Q: What does DFT (PBE) give for Ba2 Nb1 O6 Ti1 (P4/mmm, no. 123) ((001) plane strained biaxially by -1%) (remark: doubtful)?
A: The shortest distance from Nb to its first shell of neighbours is 2.018 Å and the longest distance from Nb to its first shell of neighbours is 2.047 Å.

Q: What does DFT (r2SCAN) give for N4 Nb1 Ti2 V1 (C2/m, no. 12)?
A: The shortest distance from Nb to its first shell of neighbours is 2.144 Å and the longest distance from Nb to its first shell of neighbours is 2.168 Å.

Q: What does DFT (r2SCAN) give for N6 Nb4 Ti1 Zr1 (C2, no. 5)?
A: The shortest distance from Nb to its first shell of neighbours is 2.139 Å and the longest distance from Nb to its first shell of neighbours is 2.306 Å.

Q: What does DFT (PBEsol) give for Nb3 P4 Ta1 (C2, no. 5)?
A: The shortest distance from Nb to its first shell of neighbours is 2.513 Å and the longest distance from Nb to its first shell of neighbours is 2.526 Å.